PBE run on hexagonal CoO (P6₃/mmc) finished: DOS within ~0.2 eV of E_F = 1.176 states/eV per atom, Fermi velocity averaged over the Fermi surface = 1.560 10⁵ m/s, maximum site-projected spin moment = 2.303 μB; vs observed: CoO (rock salt, Fm-3m): ordered moment 3.8 μB (for Co)
LDA+SOC run on monoclinic Ga₂SeTe (Cm), [100], [010] shear strain component = +4.5% finished: DOS within ~0.2 eV of E_F = 0.025 states/eV per atom
rev-vdW-DF2 run on HfTiNb2Si4 (Pm) finished: DOS within ~0.2 eV of E_F = 0.490 states/eV per atom
LDA run on CoPd (P4/mmm), +2% biaxial strain in the (001) plane finished: DOS within ~0.2 eV of E_F = 1.403 states/eV per atom, Fermi velocity averaged over the Fermi surface = 2.956 10⁵ m/s, electron spin polarization in an energy window around E_F = -79.81 %, maximum site-projected spin moment = 1.936 μB; vs observed: unstrained CoPd (phase not stated): ordered moment 2 μB (for Co, neutron diffraction)
PBE run on monoclinic Ga₄NiZn (C2/m) finished: DOS within ~0.2 eV of E_F = 0.318 states/eV per atom
PBE run on tetragonal BaMnPb₂ (I4/mmm) finished: DOS within ~0.2 eV of E_F = 0.744 states/eV per atom, maximum site-projected spin moment = 3.568 μB
r2SCAN run on trigonal HfIn₂Si₂Zr (P3̄m1) finished: DOS within ~0.2 eV of E_F = 0.674 states/eV per atom
rSCAN run on Ir2Ni (P-3m1), on the lattice of Co2Ni finished: DOS within ~0.2 eV of E_F = 0.901 states/eV per atom, Fermi velocity averaged over the Fermi surface = 5.374 10⁵ m/s